DFT results

At the r2SCAN+D3(BJ) level, RbLiTeI6 (P312) shows an effective mass of electrons of 1.29 m_0. At the MACE-MPA-0 (machine-learned potential) level, Mg2HfZr7Zn2 (I4mm) (+3% [001] uniaxial strain, lateral dimensions fixed) shows a ΔE vs. the undeformed cell of 4.557 meV atom⁻¹ and a uniaxial stress (tension positive) of 2.227 GPa. According to r2SCAN+rVV10, Fe2CoPt6Ni3 (C2/m) has a ΔE_f of -0.2 eV atom⁻¹. According to PBEsol, geikielite (MgTiO3) (R-3) (-3% [0001] uniaxial strain) has a lowest optical-branch frequency at the BZ center (negative for an imaginary mode) of 232.1 cm⁻¹, a mean κ_lat (T = 300 K) of 13.04 W/m·K, a κ_lat ⊥ c at 300 K of 13.49 W/m·K, a c-axis κ_lat at 300 K of 12.16 W/m·K and a mean phonon thermal conductivity κ_ph at 300 K, excluding phonon-isotope scattering of 13.18 W/m·K. Experiment gives unstrained MgTiO3 (R-3) a thermal conductivity of 6.7 W/(m K) (ceramic, 298 K, 1.7% porosity) and a thermal conductivity of 7.53 W/(m K) (commercial dielectric ceramic grade). According to SCAN+rVV10, ZrTaAlC (P-6m2) (remark: doubtful: it includes the strain energy of another functional's geometry) has a ΔE_f of -0.7 eV atom⁻¹. According to PET-OMat-S (machine-learned potential), MgYAlPb2 (P3m1) has a ΔE_f of -0.1 eV atom⁻¹. At the SevenNet-0 (machine-learned potential) level, TiNi2 (Cmcm) (+2% [010] uniaxial strain) shows a mean atomic volume of 12 Å^3/atom. At the PET-OMat-S (machine-learned potential) level, In4AlP2As3 (R3m) shows a ΔE_f of -0.3 eV atom⁻¹. According to PBEsol, Ti4Co7Ni (P2/m) has a v_t (polycrystal) of 3.914 km/s and a Debye temperature derived from elastic moduli of 570.6 K. At the vdW-DF2 level, NbWCN (I4_1md) shows a mean atomic volume of 12 Å^3/atom. At the r2SCAN+SOC level, Ni6InSn (P-6m2) shows a mean atomic volume of 13 Å^3/atom. According to PBEsol, Na2CaSnSTe3 (Cm) ((100) biaxial strain, ε = +1%) (remark: doubtful) has a ⟨ε_∞⟩ of 5.225 and a directionally averaged long-wavelength refractive index of 2.286.